Simulation summary

SiCl adsorbed on Si-terminated Mo3Si(110) by r²SCAN+rVV10//rev-vdW-DF2 (remark: the same calculation in rev-vdW-DF2 missed its lab check) → formation energy (gas-phase references: SiH4, HCl, H2) -1.52 eV
otherwise H-covered 4H-SiC(000-1), reaction C2H4(g) → C2H4* (addition to dangling bonds; one C atom bonds to the bare site) at a bare C atom, a neighbouring C bears H, 0.98 nm² cell by transition-state theory on ωB97M-V//r²SCAN+rVV10 with a CCSD(T) cluster correction (remark: r2SCAN+rVV10 missed its lab check on barriers) → log10(rate/s⁻¹) per free site from the gas at 1 Torr, 1100 °C 2.7, log10(rate/s⁻¹) per free site from the gas at 1 Torr, 1350 °C 2.8, log10(rate/s⁻¹) per free site from the gas at 1 Torr, 1600 °C 3.0